Calculated properties

Formula	Space group	Case	Method	Remark	Result
dangling bond of N3≡Ga• type near the SiO2 interface with both polar faces of Al0.25Ga0.75N	-	0.6 Å into the Al0.25Ga0.75N from interface 1, the metal face, (0001), of Al0.25Ga0.75N against SiO2, total charge 0, reaction: Ga• + HF → Ga-F + H	RPBE	one path at one site in one model; not checked against measurements	ΔE(∞), reactants and products each at infinite separation 1.08 eV
perovskite CaTiO3 with 1 In for Ti and 1 Ta for Ti in 8 formula units	-	lowest arrangement found, stress-free, space group P1, pseudocubic axes a ≤ b ≤ c	LDA	not checked against measurements	lattice parameter along the a axis 3.795 Å; lattice parameter b 3.812 Å; lattice parameter c 3.819 Å; V/Z 55.23 Å^3; average M–X–M angle between connected octahedra 150.6 degrees; maximum absolute deviation of the lattice angles α, β, γ from 90° 1.6 degrees
gaseous SnCl3(OSiMe3)	-	name: trichloro(trimethylsiloxo)tin	binary-encounter-Bethe (BEB) theory on G0W0 levels//ωB97X-D3(BJ)	not checked against measurements	electron collisional ionisation rate coefficient in a Maxwellian plasma with kT_e = 2 eV 4e-16 m³/s; electron collisional ionisation rate coefficient in a Maxwellian plasma with kT_e = 3 eV 4.2e-15 m³/s; electron collisional ionisation rate coefficient in a Maxwellian plasma with kT_e = 5 eV 3.2e-14 m³/s; electron collisional ionisation rate coefficient in a Maxwellian plasma with kT_e = 10 eV 1.8e-13 m³/s
GaN(0001) with 0.75 ML NH2 and 0.25 ML NH3 together capping every top Ga atom	-	C atom (in CHO2, which has no bond to the surface; bonded to H and 2 O) of reacted HCOOH (split into CHO2 (with no bond to the surface) and H (on N)), at a coverage of 0.95/nm²	r2SCAN+rVV10	the slab has an unscreened polarization field; other products may be lower	C–H bond length 1.11 Å; shortest C–O bond length 1.24 Å; longest C–O bond length 1.28 Å; vertical distance above the highest heavy atom of the adsorbate-free surface 2.7 Å
ZnO	-	copper-silicon pair (Cu_Zn–Si_Zn), ground-state structure at each charge state q	HSEsol	not checked against measurements	relaxation volume (charge state +1, electron reservoir at the VBM) 0.2 Å^3; V_rel (q = +1, EF = CBM) 2.5 Å^3; sensitivity of the defect formation energy to biaxial tensile strain in the (001) plane, charge state +1, electron chemical potential at the VBM -14 meV/%; strain sensitivity of the defect formation energy under [100] uniaxial tensile stress, signed minimum over orientations (q = +1, Fermi level at VBM) -25 meV/%; strain coefficient of the formation energy (tension positive) for uniaxial loading along [100] with free lateral relaxation, most positive over orientations, charge +1, Fermi level at EV 10 meV/%
layered hexagonal Al0.67Sc0.33N alloyed with Y (16.7% of the cation sublattice), flat layers imposed	-	lattice-matched in plane to wurtzite (0001), biaxially strained by +3%, one SQS supercell (Al24Sc16Y8N48)	r2SCAN+rVV10	not checked against measurements	energy relative to the wz film 65.9 meV per formula unit
bare Au(111)	-	ordered monolayer of the alcohol C8H18O (R-OH → RO* + ½ H2, R = octyl)	r2SCAN+rVV10 on rev-vdW-DF2 geometries	not checked against measurements; without the herringbone reconstruction; a small difference, which magnifies errors	differential reaction energy per molecule from 3.92 to 4.58 molecules/nm² (negative = favorable) -0.1 eV; differential reaction energy per molecule from 4.58 to 5.49 molecules/nm² (negative = favorable) 0.2 eV
protonolysis reaction Pt(CH2CHCH2)2(g) + HBr(g) → Pt(CH2CHCH2)Br(g) + CH3CHCH2(g)	-	-	PBE0-D3(BJ)//ωB97X-D3(BJ)	the same calculation in ωB97M-V missed its lab check on transition metals' reaction enthalpies	enthalpy of reaction at 298 K -38.6 kJ/mol
a-InZnO (In:Zn = 1:5)	-	Zn atom (bonded to 4 O; to 5 O without the defect; 3.75 Å from the defect) at an O vacancy with one H 4.0 Å away (charge -1; as H on metal; the missing O was bonded to 4 Zn; the metals nearest to the vacant site are In at 1.9 Å, Zn at 2.0 Å, Zn at 2.0 Å, Zn at 2.0 Å and In at 3.2 Å)	HSE06 on r2SCAN geometries	such values missed their lab check; a learned potential made the glass; it may ionize in a larger cell; metals trap two of the electrons, and in HSE06 such forms are almost never as stable as charge +1	⁶⁷Zn quadrupolar coupling constant C_Q 20.5 MHz
a-InGaZnO4 with 6.9 surface OH sites per nm²	-	band of the O-H stretch of OH bonded to Ga and In (one mode per cell) at the reacting site after the step O-SiH2(NEt2)* + H2O → O-SiH2(OH)* + HNEt2 (earlier: SiH2(NEt2)2 binds at O-H and loses NEt2 as HNEt2), supercell cross-section 1.2 nm²	r2SCAN+rVV10	one small patch, and a learned potential made the glass; the product may have lower forms	bond length averaged over the stretching bonds 0.962 Å; k∥ (Cartesian, interatomic, along the bond) 49.9 eV/Å²
elementary step W(C2H5)F* + * → WF* + C2H5* on W(110)	-	-	optB88-vdW//rev-vdW-DF2	this method puts whole depositions too far uphill	ΔrE for separately adsorbed species 0.02 eV
clean m-HfO2(-111)	-	Si atom (in I3Si; bonded to 3 I, and to O of the surface) of reacted SiI4 (split into I3Si (on Hf and O) and I (on Hf)), at a coverage of 0.76/nm²	PBEsol ΔSCF on r2SCAN+rVV10 geometries	its lab check passed, but had no case like this; other products may be lower	binding energy Eb of the silicon 2p3/2 level with respect to the vacuum level of the surface without adsorbates (calibrated to one measured line) 107.97 eV
N vacancy close to the Si(111)/Si3N4 interface	-	3-coordinated site (all Si) in amorphous Si3N4, 5.4 Å away from interface 1	r²SCAN	one site in one model; one charge is only metastable; the defect moves or rebonds away from this site; the same calculation in HSE06 missed its lab check	0/-1 CTL with respect to the VBM of Si -0.41 eV
ZrHfO4	Pc	fluorine-yttrium pair (F_O–Y_Zr), polar orthorhombic phase, alternating Hf/Zr (001) layers, charge state 0, O site coordinated by 2 Zr (2.04–2.16 Å) and 1 Hf (2.13 Å)	r²SCAN	such values missed their lab check	initial-state O 1s BE shift vs. pristine bulk (one atom at 3.0 Å from the defect center, lower-valued of 2 distinct environments there) 0.01 eV; initial-state ΔEB(O 1s) w.r.t. perfect crystal (one atom at r = 3.0 Å from defect center, higher-valued of 2 site types at this r) 0.07 eV; initial-state O 1s BE shift vs. pristine bulk (one atom at 3.3 Å from the defect center, lower-valued of 2 distinct environments there) -0.12 eV; initial-state ΔEB(O 1s) w.r.t. perfect crystal (one atom at r = 3.3 Å from defect center, higher-valued of 2 site types at this r) 0.05 eV; initial-state chemical shift of the oxygen 1s binding energy for one atom 3.4 Å from the centre of the defect, referenced to the perfect lattice 0.02 eV; initial-state chemical shift of the oxygen 1s binding energy for one atom 3.5 Å from the centre of the defect, referenced to the perfect lattice 0.05 eV
SiH3⁺ + Co(CO)3 + 2e⁻ fragmentation channel of gas-phase Co(SiH3)(CO)3 under electron impact	-	-	CCSD(T)//ωB97X-D3(BJ)	not checked against measurements; some of this molecule's thresholds have a large triples correction; spin-contaminated	thermochemical onset at 0 K 10.79 eV
Si substituting for Hf paired with an O vacancy at the 180° domain wall on (100) in polar orthorhombic (Pca2₁) Hf0.5Zr0.5O2	-	tetragonal pattern flipped across the wall, polar layers aligned, layered cation order alternating along c, q = 0, sites (0, 0, 0) and (0.25, -0.25, 0.25) in the non-polar parent cell, 3-coordinated O site, 51 Å² of wall per defect, O passing through the cation plane as the wall moves	PBEsol on r2SCAN+rVV10 geometries	not checked against measurements; the defect partly reverses its neighbours; the wall slides freely from some places; an upper bound	Ea for domain-wall motion past the defect (overall, easy direction) 1.111 eV; highest overall energy barrier for domain-wall motion past the defect in the harder direction 1.215 eV